DFT results

According to r2SCAN, bixbyite Ni2O3 has a ΔHf of -1.0 eV/atom. As measured, Ni2O3 (phase not stated) has a formation enthalpy of -489.5 kJ/mol.

According to PET-MAD-S 1.6 (machine-learned potential), ordered Ge1.75Si0.25C (P3m1) has a ΔHf of 0.6 eV/atom.

According to rVV10, MoMnFeZn (F-43m) has a net magnetization of 0.2 μB per atom.

At the DSH level, tetragonal ZrO2 (+2.25% shear, axes [100] and [001]) shows a computed direct band gap of 6.662 eV. In the lab, ZrO2 (tetragonal, P42/nmc) shows a smallest direct gap of 5.87 eV (film, nanostructure, 5 nm layers in Al2O3 nanolaminate, Al2O3 absorption subtracted, optical transmission and reflection).

According to evGW0@r2SCAN, In3AsS3 (Cm) has a computed direct band gap of 1.579 eV and a median photon energy of the optical transitions of 6.005 eV.

According to mBJ, ordered CdS0.8Se0.2 (I4/m) ([001] axis strained uniaxially by +1%) has a threshold energy for strong absorption (10 per micrometer) of 3.378 eV, an optical reflectance for 589 nm light of 21.56 %, a 589 nm refractive index of 2.734, an extinction coefficient at 589 nm of 0.002, a 193 nm refractive index of 1.767 and an extinction coefficient at 193 nm of 1.749.

At the MS-PBEl level, InSbTe2 (C2/m) (at p = 1 GPa) (remark: doubtful: the gap is so narrow that the bands may be crossed or inverted) shows a computed band gap of 0.1 eV.

At the PBEsol level, RbBe4As2P (C2/m) shows an average volume per atom of 17 Å³/atom.